Computed values

a-SiO₂ slab with 4.1 surface OH per nm², reaction Ru(C6H6)(chd) → Ru(C6H6)* + chd (with further changes of bonds; Ru(C6H6)(chd) = (benzene)(1,3-cyclohexadiene)ruthenium), 1.45 nm² cell, gas at 10 Pa by transition-state theory on optB88-vdW//r2SCAN+rVV10 (remark: r2SCAN+rVV10 missed its lab check on sticking probabilities; a lower path may exist; one patch of a glass that a learned potential made; other bonds change too; the products lie above the transition state; the slab has a lower form) => Arrhenius activation energy referenced to the adsorbed state at 250 °C 1.45 eV, log10 of the forward rate constant from the adsorbed state (s⁻¹) at 250 °C -1.1, log10 of the probability of reaction per gas-surface collision at 250 °C -8.0